HSE06 gives a C atom occupying an O lattice site in CaSe2O5 [Pbca] (on the 8c site with fractional coordinates (0.21, 0.21, 0.01)) (remark: further charges may be stable) a transition level above valence band (+4/+2) of 1.13 eV, a transition level below conduction band (+4/+2) of 3.78 eV, a transition level above valence band (+2/+1) of 1.60 eV, a transition level below conduction band (+2/+1) of 3.30 eV, a transition level above valence band (+1/0) of 1.85 eV and a transition level below conduction band (+1/0) of 3.05 eV. HSE06 predicts that B vacancy in RbBSe3 [P21/c] (remark: further charges may be stable) has a transition level above valence band (-2/-3) of 2.14 eV and a transition level below conduction band (-2/-3) of 0.36 eV. HSE06 predicts that a S vacancy in CuScHfS4 [Imma] (crystallographic site 8i, (x, y, z) = (0.24, 0.25, 0.01)) (remark: further charges may be stable) has a transition level above valence band (+2/+1) of 0.87 eV, a transition level below conduction band (+2/+1) of 0.03 eV, a transition level above valence band (+1/0) of 0.90 eV and a transition level below conduction band (+1/0) of 0.00 eV. HSE06 predicts that an Y atom occupying a Ba lattice site in Ba3AlF9 [Pnma] (on the 4c site with fractional coordinates (0.17, 0.25, 0.54)) has a transition level above valence band (+1/-1) of 8.05 eV, a transition level below conduction band (+1/-1) of 0.90 eV, a transition level above valence band (-1/-2) of 8.50 eV, a transition level below conduction band (-1/-2) of 0.45 eV, a transition level above valence band (-2/-3) of 8.73 eV and a transition level below conduction band (-2/-3) of 0.22 eV. HSE06 gives interstitial Cu in MgCN2 [P63/mmc] a transition level above valence band (+1/-1) of 3.71 eV and a transition level below conduction band (+1/-1) of 1.26 eV. r2SCAN+rVV10 with HSE06 band edges predicts that H at an interstitial site in Nb2S9 [P-1] has a transition level above valence band (+1/0) of 0.31 eV, a transition level below conduction band (+1/0) of 1.73 eV, a transition level above valence band (0/-1) of 0.70 eV and a transition level below conduction band (0/-1) of 1.34 eV. r2SCAN with HSE06 band edges gives a Li atom occupying a Pb lattice site in 4BS (Pb5O4(SO4)) (Wyck. 4e, frac. coords [0.38, 0.06, 0.62]) (remark: further charges may be stable) a transition level above valence band (0/-1) of 0.73 eV and a transition level below conduction band (0/-1) of 2.71 eV. r2SCAN with HSE06 band edges gives an Al atom occupying a Sn lattice site in chalcopyrite ZnSnN2 a transition level above valence band (0/-1) of 0.05 eV and a transition level below conduction band (0/-1) of 1.12 eV. DD-RSH-CAM predicts that Ge on Al's site in Al2Ge2O7 [C2/c] has a transition level above valence band (+1/-1) of 6.25 eV and a transition level below conduction band (+1/-1) of 1.69 eV. r2SCAN with HSE06 band edges gives a Zn vacancy in 2H-ZnS (remark: further charges may be stable) a transition level above valence band (-1/-2) of 1.22 eV and a transition level below conduction band (-1/-2) of 2.22 eV. HSE06 predicts that a pair made of a Hf atom occupying a Si lattice site and a C atom occupying an O lattice site in low quartz (SiO2) (remark: C_O–Hf_Si(+3) has rearranged away from the named sites; C_O–Hf_Si(+3) may not be converged; C_O–Hf_Si(+2) may not be converged; the host may rearrange around C_O–Hf_Si(+2); the host may rearrange around C_O–Hf_Si(+3)) has a transition level above valence band (+3/+2) of 0.93 eV and a transition level below conduction band (+3/+2) of 6.86 eV. HSE06 gives a S atom occupying an O lattice site in YScO2(O2) [Cm] (crystallographic site 2a located at 0.78, 0, 0.66) a transition level above valence band (+4/+3) of 1.31 eV and a transition level below conduction band (+4/+3) of 4.14 eV. HSE06 gives a Zn-on-N antisite in Zn2VN3 [Cmc2_1] (crystallographic site 4a located at 0, 0.35, 0.85) (remark: further charges may be stable) a transition level above valence band (+3/+2) of 0.83 eV, a transition level below conduction band (+3/+2) of 1.52 eV, a transition level above valence band (+2/+1) of 1.48 eV, a transition level below conduction band (+2/+1) of 0.87 eV, a transition level above valence band (+1/0) of 1.94 eV and a transition level below conduction band (+1/0) of 0.41 eV. DD-RSH-CAM predicts that a C atom occupying an As lattice site in Ti2RhIrAs2 [Pm] (Wyck. 1b, frac. coords. 0.12 0.5 0.88) (remark: further charges may be stable) has a transition level above valence band (+1/-1) of 0.25 eV and a transition level below conduction band (+1/-1) of 1.31 eV. HSE06 predicts that a Cd-on-Sc antisite in CdSc2Se4 [Fd-3m] has a transition level above valence band (0/-1) of 0.04 eV and a transition level below conduction band (0/-1) of 1.31 eV. DD-RSH-CAM gives Sn on In's site in CdIn4As4Se [R3m] (site 3a at 0 0 0.4) a transition level above valence band (+1/0) of 0.53 eV and a transition level below conduction band (+1/0) of 0.00 eV.